Simulation summary

crystal & symmetry & functional & atomic volume [Å^3/atom] \\
\hline
MoTiTa₂Si₄ & Pmm2 & GGA-PBEsol & 15.1 \\